DFT results

[HSE06] AlN, point defect Ni_{Al}, charge -2, spin 1/2, about Cs symmetry, nucleus: Al with 4 N at 1.82 to 1.93 Å, 3.05 Å from the atom with the most spin: ²⁷Al quadrupolar coupling constant = -7.60 MHz, asymmetry parameter of the electric-field-gradient (EFG) tensor = 0.65, spin density integrated over the atom's Voronoi cell = 0.001 electrons
[r²SCAN on HSE06 geometries] corundum (Al₂O₃), Ga_{Al}-v_{Al} complex, charge -2, spin 1/2, about C1 symmetry, nucleus: Al with 6 O at 1.90 to 1.94 Å, part of the defect, 3.79 Å from the atom with the most spin: ²⁷Al quadrupolar coupling constant = 3.70 MHz, spin density integrated over the atom's Voronoi cell = 0.000 electrons
[HSE06] Si2N2O (Cmc21), Al on Si's site next to Al on Si's site, charge 0, spin 1, about C1 symmetry, nucleus: Al with 1 O at 1.68 Å and 3 N at 1.79 to 1.89 Å, part of the defect, 1.86 Å from the atom with the most spin: ²⁷Al quadrupolar coupling constant = -9.48 MHz, asymmetry parameter of the electric-field-gradient (EFG) tensor = 0.74, spin density integrated over the atom's Voronoi cell = -0.003 electrons, site-projected net spin of s character (PAW sphere) = -0.006 electrons, l = 1 component of the spin population in the atom's PAW sphere = -0.011 electrons, d-projected spin magnetization within the atom's PAW sphere = 0.004 electrons